DFT results

formula, space group, case, functional, remark, result
Hf3Co2CuAu2, Ama2, -, r²SCAN, -, density of states within about 0.4 eV of the Fermi level 0.625 states/eV per atom; energy of mixing from Hf3Co2Au3 and Hf3Co2Cu3 in the P-62m structure -10.21 meV/atom
Cd2STe, R3m, "neutral Cu interstitial, 48-atom cell, from the pure elements", HSE, doubtful: it includes the strain energy of another functional's geometry, formation energy 1.63 eV
Sn2GeSi2, C2/m, "(100) surface, H-terminated 10.4 Å slab", r²SCAN, -, ionization potential 4.19 eV
Y4CSeS, Imma, -, OFR2, doubtful: it includes the strain energy of another functional's geometry, energy of mixing from Y4CS2 and Y4CSe2 in the Cmmm structure 12.39 meV/atom
Cu2HgSiSeTe3, Cm, "(010) surface, 8.5 Å slab", LDA, "doubtful: the cells may differ in a second way, such as a distortion that only some of them made, so their differences needn't come from the stated change", electron affinity 4.38 eV
Hf2Ni4ZnGa, P-3m1, "(11-20) surface, 10.1 Å slab", r²SCAN, -, density of states within about 0.2 eV of the Fermi level 0.620 states/eV per atom
Ag2HgSnS3Te, Cm, "(010) surface, 12.3 Å film", BEEF-vdW, -, electron affinity 5.25 eV
delta′-Ti2N, I41/amd, "Ta substituting for Ti, 1 in 20", HSE, -, density of states within about 0.4 eV of the Fermi level 0.329 states/eV per atom
YScIr, P-62m, "(10-10) surface, 18.3 Å slab", GGA-PBEsol, -, work function 2.99 eV
Ti3CoAl8, P2/m, "neutral vacancy on the Al sublattice (VAl) (site 4 of 5), 24-atom supercell", EV93, -, density of states within about 0.4 eV of the Fermi level 0.597 states/eV per atom
ZrTe5, Cmcm, "Pd substituting for Zr, 1 in 6", vdW-DF3-opt2, doubtful: it includes the strain energy of another functional's geometry, substitution energy 3.60 eV
HfTiTaPd, P4mm, "Zr incorporated on the Ti sublattice (ZrTi), sublattice concentration 1/8", GGA-PBEsol, -, density of states within about 0.4 eV of the Fermi level 0.904 states/eV per atom